Simulation summary

At the LAK on r2SCAN geometries level, an O atom (bonded to 1 In, 1 Ga and 1 Zn at 1.84 to 2.05 Å) in a-InGaZnO₄ (cooling rate 270 K/ps) (pristine structure from quench run 8) (remark: such values missed their lab check; a learned potential made the glass) shows a ¹⁷O quadrupole coupling constant (C_Q) of 3.01 MHz.